We ran DFT-HSE06 on InGaAl8P8Sb2 (C2) and found that its calculated band gap is 1.06 eV.